DFT (r2SCAN) run on Au3 C3 Nb2 V4 (space group C2/c, no. 15) finished: electric field gradient Vzz at Nb = 4.28 ×10²¹ V/m², EFG asymmetry parameter η at the Nb site = 0.08, unsigned quadrupole coupling constant (QCC) of Nb = 33.1 MHz, highest Nb NQR frequency = 5.52 MHz
DFT (r2SCAN) run on Au1 Cu1 Pd2 (space group P4/mmm, no. 123) finished: electric field gradient Vzz at Pd = -1.50 ×10²¹ V/m², EFG asymmetry parameter η at the Pd site = 0.00, unsigned quadrupole coupling constant (QCC) of Pd = 24.0 MHz, highest Pd NQR frequency = 7.19 MHz, electric field gradient Vzz at Cu = -0.98 ×10²¹ V/m², EFG asymmetry parameter η at the Cu site = 0.00
DFT (r2SCAN) run on Ba2 Ga1 In1 Pt6 (space group R-3m, no. 166) finished: electric field gradient Vzz at Ba = -6.96 ×10²¹ V/m², EFG asymmetry parameter η at the Ba site = 0.01, unsigned quadrupole coupling constant (QCC) of Ba = 39.7 MHz, highest Ba NQR frequency = 19.8 MHz, electric field gradient Vzz at In = -23.4 ×10²¹ V/m², EFG asymmetry parameter η at the In site = 0.00
DFT (r2SCAN) run on Cu1 Hf1 In1 S2 Se1 (space group Cmcm, no. 63) finished: electric field gradient Vzz at Cu = 1.29 ×10²¹ V/m², EFG asymmetry parameter η at the Cu site = 0.19, unsigned quadrupole coupling constant (QCC) of Cu = 6.85 MHz, highest Cu NQR frequency = 3.44 MHz, electric field gradient Vzz at In = -3.31 ×10²¹ V/m², EFG asymmetry parameter η at the In site = 0.92
r2SCAN+rVV10 run on MgGa2H2F6 (space group P-3m1) finished: electric field gradient Vzz at F = 12.1 ×10²¹ V/m², EFG asymmetry parameter η at the F site = 0.02
r2SCAN+rVV10 run on Ge1 O4 Rb2 Tl2 (space group P21/m, no. 11) finished: electric field gradient Vzz at Ge = 5.43 ×10²¹ V/m², EFG asymmetry parameter η at the Ge site = 0.73, unsigned quadrupole coupling constant (QCC) of Ge = 25.7 MHz, highest Ge NQR frequency = 4.10 MHz
r2SCAN+rVV10 run on Ag2 Te1 (space group P-3m1, no. 164) finished: electric field gradient Vzz at Te = 9.74 ×10²¹ V/m², EFG asymmetry parameter η at the Te site = 0.01
DFT (r2SCAN) run on Al1 As1 Ni1 Pd4 (space group P4/mmm, no. 123) finished: electric field gradient Vzz at Ni = -2.93 ×10²¹ V/m², EFG asymmetry parameter η at the Ni site = 0.00, unsigned quadrupole coupling constant (QCC) of Ni = 11.5 MHz, highest Ni NQR frequency = 5.73 MHz, electric field gradient Vzz at Al = -0.70 ×10²¹ V/m², EFG asymmetry parameter η at the Al site = 0.00
DFT (r2SCAN) run on Sc2SbS (space group Pnma) finished: electric field gradient Vzz at Sb = 1.36 ×10²¹ V/m², EFG asymmetry parameter η at the Sb site = 0.73, unsigned quadrupole coupling constant (QCC) of Sb = 17.8 MHz, highest Sb NQR frequency = 4.92 MHz, electric field gradient Vzz at S = 1.06 ×10²¹ V/m², EFG asymmetry parameter η at the S site = 0.88
r2SCAN+rVV10 run on Ir3 La8 S1 Te4 (space group R-3m, no. 166) finished: electric field gradient Vzz at S = 0.28 ×10²¹ V/m², EFG asymmetry parameter η at the S site = 0.00, unsigned quadrupole coupling constant (QCC) of S = 0.466 MHz, highest S NQR frequency = 0.233 MHz
DFT (r2SCAN) run on In3 La1 Zn1 (space group I4mm, no. 107) finished: electric field gradient Vzz at La = 4.35 ×10²¹ V/m², EFG asymmetry parameter η at the La site = 0.00, unsigned quadrupole coupling constant (QCC) of La = 21.7 MHz, highest La NQR frequency = 4.64 MHz, electric field gradient Vzz at Zn = -0.32 ×10²¹ V/m², EFG asymmetry parameter η at the Zn site = 0.00
DFT (r2SCAN) run on Ag2 Al1 Ga6 (space group P-6m2, no. 187) finished: electric field gradient Vzz at Ag = 3.30 ×10²¹ V/m², EFG asymmetry parameter η at the Ag site = 0.00, electric field gradient Vzz at Al = 1.10 ×10²¹ V/m², EFG asymmetry parameter η at the Al site = 0.00, unsigned quadrupole coupling constant (QCC) of Al = 3.90 MHz, highest Al NQR frequency = 1.17 MHz
DFT (r2SCAN) run on C15 YFe2 finished: electric field gradient Vzz at Y = 0.00 ×10²¹ V/m², electric field gradient Vzz at Fe = -5.34 ×10²¹ V/m², EFG asymmetry parameter η at the Fe site = 0.00
r2SCAN+U+rVV10 run on Rb2NaCuBr5 (space group Cmc21) finished: electric field gradient Vzz at Na = 0.35 ×10²¹ V/m², EFG asymmetry parameter η at the Na site = 0.75, unsigned quadrupole coupling constant (QCC) of Na = 0.890 MHz, highest Na NQR frequency = 0.485 MHz, electric field gradient Vzz at Cu = -12.9 ×10²¹ V/m², EFG asymmetry parameter η at the Cu site = 0.08
DFT (r2SCAN) run on YRhSb2 (space group P4/nmm) finished: electric field gradient Vzz at Y = -2.63 ×10²¹ V/m², EFG asymmetry parameter η at the Y site = 0.00, electric field gradient Vzz at Rh = -0.48 ×10²¹ V/m², EFG asymmetry parameter η at the Rh site = 0.00
DFT (r2SCAN) run on Ag2 Au3 In2 (space group C2/m, no. 12) finished: electric field gradient Vzz at Ag = 4.27 ×10²¹ V/m², EFG asymmetry parameter η at the Ag site = 0.47, electric field gradient Vzz at In = -8.46 ×10²¹ V/m², EFG asymmetry parameter η at the In site = 0.34, unsigned quadrupole coupling constant (QCC) of In = 158 MHz, highest In NQR frequency = 26.1 MHz